First-principles data

We ran HSE12s on the (001) facet of Cu5Zn6 intermetallic (space group Immm) (11.3 Å film) (remark: doubtful: it includes the strain energy of another functional's geometry) and found that its specific surface energy is 1.08 J/m2. We ran r2SCAN on the (10-10) facet of sodium lutetium oxide NaLuO2 (space group R-3m) (4.8 Å film) and found that its specific surface energy is 2.04 J/m2.